Simulation summary

Calculations on rhombohedral Fe2INaO6 (No. 146) with SevenNet-0 (machine-learned potential) yield a lowest ω_opt(Γ) (< 0 if imaginary) of 92.20 cm⁻¹.
With rigid-ion Morse (force field), we obtain for rock-salt ZnO (Fm-3m) (+1% uniaxial strain along [001], other dimensions held) a lowest ω_opt(Γ) (< 0 if imaginary) of 292.8 cm⁻¹.